Computed values

crystal & symmetry & case & functional & formation energy [eV per atom] \\
\hline
LaAuGa₃ & I4mm & - & r²SCAN & -0.73 \\
Ni3AgAs2Se2 & P-3m1 & no spin & r²SCAN & -0.24 \\
half-Heusler zirconium nickel stannide & - & - & GGA-PBE & -0.69 \\
Tm6AuSiN2 & R32 & - & r²SCAN & -1.22 \\
PaOF₃ & Cmmm & - & r2SCAN+rVV10 & -3.94 \\
TiOs3SiB & P-62m & - & r²SCAN & -0.50 \\
GdRhIrSi₂ & P4/nmm & - & r²SCAN & -1.16 \\
Lu3Pt5Sn2 & P63/mmc & - & r²SCAN & -1.04 \\